## amorphous In-Ga-Zn-O (In:Ga:Zn = 3:1:2), Zn atom (bonded to 5 O; 3.50 Å from the defect) at an O vacancy holding one H (charge -1; as H on metal; the missing O was bonded to 2 In and 1 Ga; nearest metals In at 2.0 Å, In at 2.3 Å, Ga at 2.4 Å, Ga at 3.0 Å and Zn at 3.5 Å)
DFT (r2SCAN) results
remark: not checked against measurements; a learned potential made the glass; metals trap two of the electrons, and in HSE06 such forms are almost never as stable as charge +1; without the cell's charged background, about 0.2 eV higher per unit of positive charge; with the core hole its sign may differ
initial-state contribution to the Zn 1s binding energy shift from the average over Zn atoms in the defect-free film: -0.13 eV
initial-state zinc 1s core-electron binding energy minus that of the same atom without the defect: -0.02 eV

## amorphous In-Ga-Zn oxide (In:Ga:Zn = 1:3:6), Zn atom (bonded to 4 O; 3.44 Å from the defect) at an O vacancy (charge 0; the missing O was bonded to 1 Ga and 3 Zn; nearest metals Ga at 1.6 Å, Zn at 1.6 Å, Zn at 1.9 Å, Zn at 2.5 Å and Zn at 3.3 Å)
DFT (r2SCAN) results
remark: not checked against measurements; a learned potential made the glass; with the core hole its sign may differ
initial-state contribution to the Zn 1s binding energy shift from the average over Zn atoms in the defect-free film: -0.11 eV
initial-state zinc 1s core-electron binding energy minus that of the same atom without the defect: -0.03 eV

## amorphous InGaZnO4 of low density (5.24 g/cm³), Zn atom (bonded to 4 O; 2.89 Å from the defect) at an O vacancy holding two H (charge 0; as two H on metals; the missing O was bonded to 2 Ga and 1 Zn; nearest metals Ga at 1.7 Å, Ga at 1.9 Å, Zn at 3.4 Å, In at 3.9 Å and Ga at 4.1 Å)
DFT (r2SCAN) results
remark: not checked against measurements; a learned potential made the glass; with the core hole its sign may differ
initial-state contribution to the Zn 1s binding energy shift from the average over Zn atoms in the defect-free film: 0.31 eV
initial-state zinc 1s core-electron binding energy minus that of the same atom without the defect: 0.13 eV

## amorphous Ga-Zn-O with Ga:Zn = 1:2, Zn atom (bonded to 4 O; 3.75 Å from the defect) at an O vacancy (charge 0; the missing O was bonded to 1 Ga and 2 Zn; nearest metals Zn at 1.4 Å, Ga at 1.5 Å, Zn at 2.2 Å, Ga at 3.2 Å and Ga at 3.5 Å)
DFT (r2SCAN) results
remark: not checked against measurements; a learned potential made the glass; with the core hole its sign may differ
initial-state contribution to the Zn 1s binding energy shift from the average over Zn atoms in the defect-free film: -0.36 eV
initial-state zinc 1s core-electron binding energy minus that of the same atom without the defect: -0.14 eV